Computed values

1. a single Mo adatom on two layers of pseudomorphic Ag on Pt(111): r2SCAN+rVV10 (remark: this method missed its lab check on metal adatoms; the slab's magnetism may be an artefact; the added element's arrangement is assumed) adatom adsorption energy, E_ads = E(slab+atom) − E(slab) − E(atom) -2.043 eV